First-principles data

Compound, Symmetry, Case, Theory, "Closest magnesium–sulfur distance, charge state +2 [Å]", "Closest magnesium–sulfur distance, charge state 0 [Å]"
stibnite Sb2S3, Pnma, Mg in an interstitial position, r2SCAN+rVV10, 2.35, 2.35